Simulation summary

1. amorphous In-Zn oxide (In:Zn = 2:1), O atom (neighbours In at 2.16 Å (which has 5 O), In at 2.16 Å (6 O), In at 2.22 Å (5 O), In at 2.41 Å (6 O); 2.7 Å from the defect) at interstitial H (charge -1; as H on metal; nearest metals In at 1.9 Å, In at 1.9 Å, In at 2.5 Å, In at 3.1 Å and In at 3.4 Å): LAK on r²SCAN geometries (remark: such values missed their lab check; a learned potential made the glass; the structure isn't a minimum in HSE06; usually not the lowest form at this charge; includes a lasting rearrangement of the glass) C_Q(¹⁷O) 2.93 MHz, EFG tensor asymmetry 0.56
2. hydroxylated alpha-Al₂O₃ (0001) carrying 15.3 × 10¹⁴ bridging OH/cm², band of the antisymmetric C-H stretch of CH2 bonded to C and Ru (2 modes per cell) at the reacting site after the step Ru(dmbd)(CO)3 → Ru(dmbd)(CO)2* + CO (dmbd = 2,3-dimethylbutadiene), in-plane cell area of 1.4 nm²: rev-vdW-DF2 (remark: the product may have lower forms) mean bond length ⟨r⟩ of the stretching bonds 1.097 Å
3. monoclinic ZrO2 (P21/c), Os on Zr's site, charge 0, spin 1, about C1 symmetry, nucleus: O with 3 Zr at 2.07 to 2.15 Å, 2.81 Å from the atom with the most spin: HSE principal component of A(¹⁷O) with the smallest absolute value -5.33 MHz, intermediate-magnitude principal value of the ¹⁷O hyperfine tensor -5.40 MHz, principal component of A(¹⁷O) with the largest absolute value -11.8 MHz, core contribution to the ¹⁷O Fermi contact term 1.42 MHz
4. excess Hf atom in non-crystalline Cu₅₀Ta₅₀, relaxation started from the biggest holes in the network, averaged over sites: r²SCAN (remark: a learned potential made the glass) Hf Bader charge at the local minimum 1.23 e, atomic volume of Hf at its relaxed site from Bader analysis 14.2 Å³, Hf magmom, relaxed site 0 Bohr magnetons, shortest Hf–X distance (X = any atom), relaxed geometry 2.52 Å
5. FeF3(01-12) at its fivefold site, reaction Fe* + 3 F* + 2 CH4(g) → Fe vacancy + FeF(CH3)2(g) + 2 HF(g) at a top Fe atom (originally bonded to 5 F), 1.33 nm² cell: RPBE//r²SCAN+rVV10 (remark: r2SCAN+rVV10 missed its lab check on which materials etch) energy change of the overall reaction per etched atom 4.80 eV
6. (100) crystal plane of beta-phase ZrF₄, as a surface, reaction Zr(acnac)2* + F* + Hacnac(g) → Zr(acnac)3* + HF(g) (acnac = 4-iminopent-2-en-2-olate) at a top Zr atom (originally bonded to 6 F), surface area of 1.54 nm² per cell: rev-vdW-DF2//r²SCAN+rVV10 (remark: not checked against measurements; a state may be metastable; crowded by its periodic images) reaction energy of the ligand uptake step 1.09 eV
7. zircon-type HfSiO₄, tungsten incorporated on the silicon sublattice: r²SCAN (remark: the spin is unsure) W local moment for q = +1 (PAW sphere) 0.74 Bohr magnetons, W local moment for q = 0 (PAW sphere) 1.51 Bohr magnetons, W local moment for q = -1 (PAW sphere) 2.23 Bohr magnetons, W local moment for q = -3 (PAW sphere) 0.66 Bohr magnetons
8. Al₃Y (P6₃/mmc), disorder due to antisite defects, long-range order parameter S = 0.75, with 1 fully ordered and 0 fully disordered: LDA on PBEsol geometries (remark: the lattice partly rebuilt itself on relaxing) density of states at the Fermi level 0.44 states/(eV atom), E − E_perfect per atom 0.134 eV per atom